At the rev-vdW-DF2 level, CHCHCC(ads) on RhAl(110) with Al/Rh termination shows a net Bader charge on the adsorbate of -1.27 e, a work function change on adsorption (one adsorbate per 1.01 nm²) of -0.40 eV and a highest harmonic wavenumber of the adsorbate of 3031 cm-1. According to rev-vdW-DF2, SiCl3(ads) on Rh(211) (remark: some starts fell apart, so it may be short-lived) has a net Bader charge on the adsorbate of 0.04 e, a work function change on adsorption (one adsorbate per 1.07 nm²) of 0.01 eV and a highest harmonic wavenumber of the adsorbate of 434 cm-1.